## amorphous Ga-Zn oxide (Ga:Zn = 2:1), Ga atom (bonded to 4 O and 1 H; to 5 O without the defect; 1.83 Å from the defect) at an O vacancy holding one H (charge +1; as H on metal; the missing O was bonded to 3 Ga; nearest metals Ga at 1.8 Å, Ga at 1.9 Å, Ga at 2.9 Å, Ga at 3.5 Å and Zn at 3.5 Å)
LAK on r²SCAN geometries results
remark: such values missed their lab check; a learned potential made the glass
⁷¹Ga C_Q: 30.4 MHz

## amorphous In-Ga-Zn oxide (In:Ga:Zn = 1:1:2), Ga atom (bonded to 4 O; 3.97 Å from the defect) at an O vacancy (charge +2; the missing O was bonded to 1 Ga and 3 Zn; nearest metals Zn at 2.2 Å, Zn at 2.3 Å, Zn at 2.3 Å, Ga at 2.7 Å and Zn at 3.2 Å)
HSE06 on r²SCAN geometries results
remark: such values missed their lab check; a learned potential made the glass
⁷¹Ga C_Q: -18.3 MHz

## AlN (wurtzite), Ca content 4.17% and Ge content 4.17% of cation sites, stress-free, single Al₄₄Ca₂Ge₂N₄₈ special quasirandom structure, collective polarization reversal through the hexagonal-BN-like intermediate
r²SCAN+rVV10 results
anion switching displacement relative to the cations (mean): 1.185 Å
average dynamical charge per anion along the switching path: -2.98 e

## F diffusion along the Σ13 (431)[-111] symmetric tilt grain boundary in bcc W
PBEsol results
remark: the same calculation in r2SCAN missed its lab check
E_m of interstitial F along [-111]: 0.61 eV
E_m of interstitial F along [2-57]: 2.23 eV

## the second transition state in the aqueous cleavage of the Si-N bond of Si(OSiH3)(NH2)2-NHSiH3 (a cluster model of silicon oxynitride) by HF with HCl, 3 further explicit waters, etchant at 1 mol/L, its parts already together, associative path; at this point: Si-O forms
B3LYP-D4/C-PCM results
Si-N bond distance (bond to the leaving group): 1.737 Å
magnitude of the imaginary vibrational frequency: 93 1/cm
interatomic distance r(Si-O) for the developing bond: 2.788 Å
attack angle relative to the bond to the leaving group: 74 degrees

## (101)-oriented α-cristobalite SiO₂ with surface concentrations of 2.4 × 10¹⁴ OSi(CH3)3/cm² and 2.4 × 10¹⁴ OH/cm², O atom (in a molecule with no bond to the surface; bonded to C and Si; one of 3 alike) of intact adsorbed Si(nPr)(OMe)3, surface coverage 0.61 nm⁻²
PBEsol ΔSCF on r²SCAN+rVV10 geometries results
remark: not checked against measurements; one of several forms of this termination
core-level O 1s binding-energy shift (relative to O bonded to C and Si in gaseous Si(nPr)(OMe)3): -0.46 eV

## reaction Ru(chd)(CO)3* → Ru(chd)(CO)2* + CO* on Al-terminated RuAl(100) precovered with 4.3 C2H5 per nm², 1.61 nm² cell, chd: 1,3-cyclohexadiene
harmonic transition-state theory on RPBE//rev-vdW-DF2 results
remark: the saddle has no imaginary mode on a rigid slab; DFT didn't follow the whole path; may be too fast, as any rise to the separated fragments isn't counted; the reactant is unbound in this method, so this means little
log10 k_f(200 °C) in s⁻¹: -26.3
log10 k_f(300 °C) in s⁻¹: -20.1
log10 k_f(400 °C) in s⁻¹: -15.7

## gaseous PF2Cl, name: chlorodifluorophosphine
binary-encounter-Bethe (BEB) theory on G0W0 levels//ωB97X-D3(BJ) results
remark: not checked against measurements
electron collisional ionisation rate coefficient in a Maxwellian plasma with kT_e = 2 eV: 8.6e-17 m³/s
electron collisional ionisation rate coefficient in a Maxwellian plasma with kT_e = 3 eV: 9.2e-16 m³/s
electron collisional ionisation rate coefficient in a Maxwellian plasma with kT_e = 5 eV: 7.5e-15 m³/s
electron collisional ionisation rate coefficient in a Maxwellian plasma with kT_e = 10 eV: 4.6e-14 m³/s

## α-Al₂O₃(0001) hydroxylated to 15.3 bridging OH/nm², reaction O-H* + Sn(iPr)(NMe2)3 → O-Sn(iPr)(NMe2)2* + HNMe2 (first ligand exchange), calculated in a cell of 1.37 square nanometers
r²SCAN+rVV10 results
change in outward dipole moment per cell from the pre-reaction to the post-reaction surface (any gaseous product removed): 0.20 e Å

## gas-phase ligand exchange SiH₂F₂ + SiH₄ → 2 SiH₃F
PW6B95-D3(BJ)//ωB97X-D3(BJ) results
remark: not checked against measurements
ΔH_rxn at 298 K: 27.1 kJ mol⁻¹

## near-interface V_Al, Si₃N₄ on the polar faces of Al₀.₂₅Ga₀.₇₅N, 1.4-Å depth in Al₀.₂₅Ga₀.₇₅N relative to interface 2, (000-1) (N-polar) Al₀.₂₅Ga₀.₇₅N face adjoining Si₃N₄, bonded to 4 N atoms
r2SCAN results
remark: one site in one model; a metastable level in HSE06; includes a wider rearrangement of the stack; a broken-symmetry spin state; the same calculation in HSE06 missed its lab check
energy of the +1/0 transition level relative to the valence-band edge of Al₀.₂₅Ga₀.₇₅N: 1.35 eV
energy of the 0/-1 transition level relative to the valence-band edge of Al₀.₂₅Ga₀.₇₅N: 1.28 eV

## gas-phase dissociative electron attachment e⁻ + Te(NH2)(NEt2) → Te(NH2)⁻ + NEt2
r²SCAN-D4//ωB97X-D3(BJ) results
remark: not checked against measurements
thermochemical threshold at 0 K: 0.07 eV

## amorphous indium zinc oxide with an atomic In:Zn ratio of 2:1, Zn atom (bonded to 4 O; 3.08 Å from the defect) at interstitial H (charge -1; as H on metal; nearest metals In at 1.8 Å, In at 2.0 Å, Zn at 2.9 Å, Zn at 3.1 Å and In at 3.4 Å)
r2SCAN results
remark: not checked against measurements; a learned potential made the glass; usually not the lowest form at this charge; without the cell's charged background, about 0.2 eV higher per unit of positive charge; with the core hole its sign may differ
initial-state ΔBE(Zn 1s) vs. the Zn mean in the defect-free film: -0.18 eV
initial-state Zn 1s core-level binding energy shift relative to the same atom in the defect-free structure: 0.03 eV

## amorphous 3:2:1 indium-gallium-zinc oxide, In atom (neighbours O at 2.13, 2.15, 2.16, 2.20 and 2.22 Å; H at 1.88 Å; nearest metal Ga at 3.08 Å; 1.88 Å from the defect) at an O vacancy holding two H (charge +2; as one H on metal and a hydroxyl; the missing O was bonded to 2 In and 1 Ga; nearest metals In at 2.0 Å, In at 2.1 Å, Ga at 2.8 Å, Ga at 3.0 Å and Ga at 3.4 Å)
r2SCAN results
remark: not checked against measurements; a learned potential made the glass; without the cell's charged background, about 0.2 eV higher per unit of positive charge; with the core hole its sign may differ
initial-state ΔBE(In 1s) vs. the In mean in the defect-free film: -0.01 eV
initial-state In 1s core-level binding energy shift relative to the same atom in the defect-free structure: 0.27 eV

## InP (F-43m) with 6.25% of the In atoms replaced by Pb (1.2×10²¹ cm⁻³), without spin-orbit coupling, r2SCAN+rVV10 cell size and shape kept as before doping, periodically spaced neutral dopants
HSE06 on r²SCAN geometries results
remark: not checked against measurements
calculated host E_g without dopants: 1.389 eV

## interstitial Nb in amorphous Mo₂C, inserted into the largest voids, then relaxed, average over sites
PBEsol on r²SCAN geometries results
remark: the same calculation in r2SCAN missed its lab check; a learned potential made the glass; single hops understate the barrier to diffusion
energy barrier of the most facile single hop: 2.66 eV
transition-state solution energy for the easiest hop, relative to bulk niobium: 3.09 eV